Simulation summary

At the r2SCAN+rVV10 level, TaPb7Se2 (P3m1) (wavelength: 633, thickness: 10) shows a least plasma energy over polarisations of 3.80 eV. According to PBEsol, ReSb$_2$Zr$_6$ (P$\bar{6}$2m) (wavelength: 633, thickness: 10) has a least plasma energy over polarisations of 1.86 eV, a ratio of the second-greatest to the greatest of the three principal plasma energies of 0.50, a reflectance at 633 nm of 53 %, a plasmonic quality −ε1/ε2 at 633 nm of 0.00, a lightness L* of 78 and a redness a* of -1. According to r2SCAN, Li5Mg7Au4 (P-43m) has a least plasma energy over polarisations of 6.55 eV, a share of sunlight that a flat surface absorbs of 20 %, a plasmonic quality −ε1/ε2 at 633 nm of 3.30, a reflectance at 633 nm of 87 %, a transmittance of daylight through a film 10 nm thick of 57 % and a contrast of the reflectance between polarisations at 633 nm of 0 points. According to PBEsol, CaMoB4 (P6/mmm) (wavelength: 800, thickness: 10) has a least plasma energy over polarisations of 2.65 eV, a reflectance at 800 nm of 57 %, a plasmonic quality −ε1/ε2 at 800 nm of 0.26, a lightness L* of 72, a redness a* of 4 and a yellowness b* of -1. According to r2SCAN, MgPdPb (F-43m) has a least plasma energy over polarisations of 7.05 eV, a share of sunlight that a flat surface absorbs of 26 %, a plasmonic quality −ε1/ε2 at 532 nm of 1.07, a reflectance at 532 nm of 55 % and a transmittance of daylight through a film 10 nm thick of 65 %. At the r2SCAN level, BaSrSi4 (P6/mmm) shows a least plasma energy over polarisations of 2.88 eV, a share of sunlight that a flat surface absorbs of 40 %, a plasmonic quality −ε1/ε2 at 555 nm of 0.22, a reflectance at 555 nm of 49 %, a transmittance of daylight through a film 10 nm thick of 66 % and a contrast of the reflectance between polarisations at 555 nm of 39 points. According to PBEsol, Cu$_2$KS$_2$ (I4/mmm) (wavelength: 1064, thickness: 10) has a least plasma energy over polarisations of 1.42 eV, a ratio of the second-greatest to the greatest of the three principal plasma energies of 1, a width of the clear window above the lowest plasmon of 0.53 eV, a reflectance at 1064 nm of 59 %, a plasmonic quality −ε1/ε2 at 1064 nm of 2.09 and a lightness L* of 53. At the PBEsol level, BNaPt (Pbam) (wavelength: 633, thickness: 10) shows a least plasma energy over polarisations of 2.97 eV, a width of the clear window above the lowest plasmon of 0.00 eV, a reflectance at 633 nm of 15 %, a plasmonic quality −ε1/ε2 at 633 nm of 0.00, a lightness L* of 54 and a redness a* of -2.